Calculated properties

Task: estimate the PBE0 result for Sn substituting for Ca in CaGe2O5 in Pbam (1 in 4).
Answer: calculated widest gap near the Fermi level 2.722 eV and calculated gap between filled and empty levels 2.722 eV

Q: What does SevenNet-l3i5 (machine-learned potential) give for a neutral iridium vacancy (V_Ir) (site 1 of 3) in Ir₅AuZn₆ in Immm, No. 71 (24-atom supercell, referenced to the pure elements)?
A: The formation energy is 0.0 eV.

Task: estimate the r2SCAN result for cobalt substituting for zinc (Co_Zn) in ZnTe in F-43m, No. 216 (on 1 of 27 sublattice sites).
Answer: lattice constant a 6.110 Å, mean distance from the doped site to its 4 nearest neighbours 2.604 Å and change in volume per atom -0.236 %

Task: estimate the PBEsol+DMFT result for a neutral platinum-on-cobalt antisite defect (Pt_Co) in CoPt₆Sn in P4/mmm, No. 123 (32-atom supercell).
Answer: largest lasting moment of a d shell in the paramagnet 1.858 μB and largest instantaneous moment of a d shell 2.006 μB